DFT results

According to DFT-r2SCAN, hexagonal barium palladium copper phosphide Ba2PdCuP2(11-20) (P-6m2) (6.2 Å film) has a surface formation energy of 0.83 J/m2.